DFT results

Within WC, orthorhombic Hg3SiTe (Pmmm) (remark: doubtful: it includes the strain energy of another functional's geometry) is found to have an energy of formation of 0.13 eV per atom.
Within DFT-PBEsol, orthorhombic CSiO4 (Imm2) is found to have an energy of formation of -1.78 eV per atom.
Zr2PbSi3 (C2/m) was studied in DFT-PBEsol (remark: doubtful: it includes the strain energy of another functional's geometry), where its energy of formation equals -0.53 eV per atom.
Within DFT-PBEsol, inverse trirutile Cr2WO6 (ferromagnetic configuration) is found to have an energy of formation of -2.11 eV per atom.
Within PET-MAD-S 1.6 (machine-learned potential), monoclinic AlSc2N3 (C2/m) (C2/m ordered phase, 44% dissimilar pairs) is found to have an energy of formation of -1.91 eV per atom.
Within rev-vdW-DF2, trigonal Y2Ge2Te5 (P-3m1) is found to have an energy of formation of -0.79 eV per atom.
Within SevenNet-0 (machine-learned potential), monoclinic ZnIn4GeN6 (Cm) is found to have an energy of formation of -0.01 eV per atom.
trigonal Au2In6Sn (P-3m1) (P3m1 ordered phase, 33% dissimilar pairs) was studied in DFT (r2SCAN), where its energy of formation equals -0.19 eV per atom.
hexagonal Ni2Sn (P63/mmc) was studied in DFT (r2SCAN), where its energy of formation equals -0.11 eV per atom.
Within MACE-MPA-0 (machine-learned potential), GaAl2P3 (Cmc21) (Cmc21 order with 44% unlike pairs) is found to have an energy of formation of -0.56 eV per atom.
Within DFT-PBE, Sc2InN3 (I4/mmm) is found to have an energy of formation of -1.13 eV per atom.
Within DFT-PBEsol, TaWO5 (Amm2) is found to have an energy of formation of -2.47 eV per atom.
Within r2SCAN+rVV10, BaZr2O5 (C2/m) (remark: doubtful: it includes the strain energy of another functional's geometry) is found to have an energy of formation of -3.65 eV per atom.
Within DFT-PBE, orthorhombic PrNiGa (Pnma) is found to have an energy of formation of -0.54 eV per atom.
cubic NaCsGeF6 (F-43m) was studied in DFT-PBEsol, where its energy of formation equals -2.73 eV per atom.
Within DFT (r2SCAN), trigonal ordered Mg0.375Zn0.625O (P3m1) (P3m1 ordered phase, 12% dissimilar pairs) (remark: doubtful: it includes the strain energy of another functional's geometry) is found to have an energy of formation of -2.13 eV per atom.
tetragonal ordered Sr0.5Ca0.5ZrO3 (P4/mmm) was studied in DFT-PBEsol, where its energy of formation equals -3.29 eV per atom.
Within DFT-PBE, trigonal ScTa (P-3m1) is found to have an energy of formation of 0.22 eV per atom.
tetragonal AuInTe2 (I4/mcm) was studied in DFT-PBE, where its energy of formation equals 0.13 eV per atom.
Within PET-OMAD-S+D3(BJ) (machine-learned potential), Cs2Au2I3Cl3 (Fmm2) is found to have an energy of formation of -1.06 eV per atom.
rhombohedral CuBiBr4 (R-3m) was studied in DFT (r2SCAN), where its energy of formation equals -0.53 eV per atom.
hexagonal NbMoS2Se2 (P-6m2) was studied in PBE+D3(BJ), where its energy of formation equals -0.88 eV per atom.
Within DFT-PBEsol, trigonal ordered Hg0.5Mg0.25Zn0.25S (P3m1) (P3m1 ordered phase, 30% dissimilar pairs) is found to have an energy of formation of -0.61 eV per atom.
Within PBE+U, tetragonal Dy2Cr2O7 (I41/a) is found to have an energy of formation of -2.97 eV per atom.